Simulation summary

Within r2SCAN meta-GGA, In replacing Si in 3C-carborundum [F-43m] (1 in 27) (remark: doubtful) is found to have a net spin magnetic moment per cell of 1 μ_B.

Within PET-MAD-S 1.6 (machine-learned potential), InGa2As3 (indium gallium arsenide) [Imm2] is found to have a volume per atom of 25 Å³ per atom.

Within DFT (PBE), Sb substituting for Te in ZnTe [F-43m] (1 in 16) is found to have a substitution energy E_sub of 1.4 eV.

A neutral S vacancy (next to 3 Cu) in a sheet of CuAl2S4 (copper aluminum sulfide) (28-atom cell, from the pure elements) was studied in DFT (PBEsol), where its ΔEf equals 0.2 eV.